When VFeNiZn3 [I4/mmm] is calculated with SevenNet-l3i5 (machine-learned potential), the polycrystalline transverse sound velocity is 2.285 km s⁻¹ and the θD^el is 327.5 K. When Rb2WClI3Br2 [Cm, No. 8] is calculated with DFT (PBEsol), the polycrystalline transverse sound velocity is 1.030 km s⁻¹ and the θD^el is 105.4 K. We ran DFT (PBEsol) on Y2ScGaN4 [C2/m] and found that its polycrystalline transverse sound velocity is 3.958 km s⁻¹ and its θD^el is 567.9 K. When the Sr-Y-Pb compound SrYPb6 [Fm-3m, No. 225] is calculated with optB88-vdW, the polycrystalline transverse sound velocity is 1.188 km s⁻¹ and the θD^el is 126.9 K. We ran PET-OMAD-S (machine-learned potential) on the Ta-Mo-Pt compound Ta5MoPt10 [Immm, No. 71] and found that its polycrystalline transverse sound velocity is 2.380 km s⁻¹ and its θD^el is 317.7 K. When ordered FeSi0.875Ge0.125 [R3, No. 146] is calculated with MACE-MPA-0 (machine-learned potential), the polycrystalline transverse sound velocity is 4.255 km s⁻¹ and the θD^el is 630.7 K. We ran r2SCAN meta-GGA on Nb6TeSe [Pm-3] and found that its polycrystalline transverse sound velocity is 3.100 km s⁻¹ and its θD^el is 395.3 K. We ran PET-OMAD-S (machine-learned potential) on ordered Zr0.75Ti0.25PtPd2 [I4/mmm, No. 139] and found that its polycrystalline transverse sound velocity is 2.659 km s⁻¹ and its θD^el is 354.9 K. When the Ag-Au-Cu compound Ag3Au3Cu [Imm2, No. 44] is calculated with DFT (PBEsol), the polycrystalline transverse sound velocity is 1.485 km s⁻¹ and the θD^el is 198.2 K. When Y2CoIr2Rh [C2/m] is calculated with MACE-MPA-0 (machine-learned potential), the polycrystalline transverse sound velocity is 2.223 km s⁻¹ and the θD^el is 285.8 K. We ran SevenNet-0 (machine-learned potential) on the Ti-Fe-Co compound Ti7FeCo5 [Cm, No. 8] and found that its polycrystalline transverse sound velocity is 1.968 km s⁻¹ and its θD^el is 279.4 K. We ran MACE-MPA-0 (machine-learned potential) on NaAg2Bi3ZrS8 [C2/m] and found that its polycrystalline transverse sound velocity is 1.644 km s⁻¹ and its θD^el is 189.9 K. We ran PET-OMAD-S (machine-learned potential) on the Pt-Ag-Au compound Pt9Ag5Au [Cm, No. 8] and found that its polycrystalline transverse sound velocity is 1.780 km s⁻¹ and its θD^el is 239.6 K. When La2Sc4As2S [Cm, No. 8] is calculated with SevenNet-l3i5 (machine-learned potential), the polycrystalline transverse sound velocity is 2.215 km s⁻¹ and the θD^el is 255.7 K. We ran HISS on BeCd3SeTe3 [Cm, No. 8] and found that its polycrystalline transverse sound velocity is 1.846 km s⁻¹ and its θD^el is 198.7 K. We ran MACE-MPA-0+D3(BJ) (machine-learned potential) on ordered Sr2Mg0.5Zn0.5Sb0.5As1.5 [Cm, No. 8] and found that its polycrystalline transverse sound velocity is 2.205 km s⁻¹ and its θD^el is 240.2 K. When Nb5VCr2 [C2] is calculated with PET-OMat-S (machine-learned potential), the polycrystalline transverse sound velocity is 1.731 km s⁻¹ and the θD^el is 232.2 K. When Sc4Ni4Ga3Si (scandium nickel gallium silicide) [P2/m, No. 10] is calculated with PET-OMat-S (machine-learned potential), the polycrystalline transverse sound velocity is 3.274 km s⁻¹ and the θD^el is 438.4 K. When In2SbAsS6Se2 [P1] is calculated with PET-OMAD-S (machine-learned potential), the polycrystalline transverse sound velocity is 1.488 km s⁻¹ and the θD^el is 164.0 K. We ran MACE-MPA-0 (machine-learned potential) on the Ta-V-Mo compound Ta8VMo3 [I4mm, No. 107] and found that its polycrystalline transverse sound velocity is 1.990 km s⁻¹ and its θD^el is 259.2 K. When Ir2BiAsS2 [P21] is calculated with PET-OMAD-S (machine-learned potential), the polycrystalline transverse sound velocity is 2.743 km s⁻¹ and the θD^el is 348.3 K. When La4AlGa3O12 [P-1] is calculated with HSE06 hybrid DFT, the polycrystalline transverse sound velocity is 3.676 km s⁻¹ and the θD^el is 539.2 K. When YSc3Rh4Te4 (yttrium scandium rhodium telluride) [P-43m, No. 215] is calculated with MACE-MPA-0+D3(BJ) (machine-learned potential), the polycrystalline transverse sound velocity is 2.622 km s⁻¹ and the θD^el is 318.6 K. When MgTa2Se3S [Pmn2_1, No. 31] is calculated with r2SCAN meta-GGA, the polycrystalline transverse sound velocity is 2.614 km s⁻¹ and the θD^el is 318.4 K.